v2-sregTM gives anti-ThCr2Si2-type La2BiO2 (under biaxial strain of +1.6% in the (001) plane) a density of states within about 0.2 eV of the Fermi level of 0.168 states/eV per atom.
HSE06 predicts that Zr4CN3 (space group R-3m) (+1.5% shear strain between [0001] and [1-100]) has a density of states within about 0.2 eV of the Fermi level of 0.253 states/eV per atom, an energy relative to the unstrained cell of 1.598 meV/atom and a shear stress of 2.838 GPa.
PBEsol+SOC predicts that BeZr (space group Cmcm) has a density of states within about 0.2 eV of the Fermi level of 1.354 states/eV per atom and a mean Fermi velocity of 2.654 10⁵ m/s.
r2SCAN+SOC gives Pt3Cd (space group Cmmm) a density of states within about 0.2 eV of the Fermi level of 0.704 states/eV per atom and a mean Fermi velocity of 4.632 10⁵ m/s.